Simulation summary

Within r2SCAN, interstitial F at the Σ7 (321)[-111] symmetric tilt grain boundary in CsCl-type NiAl (1.09 solute atoms per nm²) is found to have a shortest F-Al contact of 1.83 Å, a shortest F-Ni contact of 2.20 Å, a net atomic charge of the F solute from Bader analysis of -1.01 e and a change in grain boundary normal expansion with respect to the clean boundary of 0.12 Å.